DFT results

compound & case & functional & remark & segregation energy to the free surface, referenced to a substitutional solute in bulk Ru, without solute migration to another surface site after cleavage (negative favours segregation) [eV] \\
\hline
Cl at the [0001] Σ13 (31-40) symmetric tilt grain boundary in hcp Ru & solute coverage of one atom per 0.83 nm² & DFT-r2SCAN & not checked against measurements; the host has moments that may be an artifact & -5.48 \\